HSE06 gives Si substituting for As (site 3 of 3) in In6AlPAs6 [Imm2] (1 in 12) (remark: doubtful: it includes the strain energy of another functional's geometry) an energy of substitution of 2.03 eV. GGA-PBEsol predicts that a neutral Sn vacancy in Sr2Cu4SnGe3 [P-4m2] (40-atom cell) has a DOS near E_F (about ±0.4 eV) of 0.422 states/eV per atom.